DFT results

monoclinic HfO2 in P21/c, Mg on Hf's site next to Sr on Hf's site by DFT-r2SCAN (remark: the host may rearrange around Mg_Hf–Sr_Hf(0)) → metastable (0/-1) charge transition level above the VBM 0.41 eV
monoclinic zirconium(IV) oxide in P2_1/c, complex of N substituting for O and Nb substituting for Zr by DFT-HSE06 (remark: N_O–Nb_Zr(+5) may not be converged) → metastable (+5/+4) charge transition level above the VBM 1.43 eV, metastable (+5/+4) charge transition level below the CBM 3.78 eV